DFT results

| crystal | system | theory | remark | ground-state Bader charge of Zr [e] | net Bader charge of the core-ionized zirconium atom, core-hole charge included [e] |
|---|---|---|---|---|---|
| hydroxylated (1̄11) face of monoclinic-phase ZrO₂ bearing 4.5 bridging OH groups per square nanometer | surface Zr atom (bonded to 6 O; 1.4 Å below the adsorbate-free surface's top heavy atom) beside the adsorbed product of the step OH* + MeSO3H → O3SMe* + H2O, adsorbed at a surface density of 0.75 × 10¹⁴ per cm² | r2SCAN on r2SCAN+rVV10 geometries | the product may have lower forms | 2.64 | 2.68 |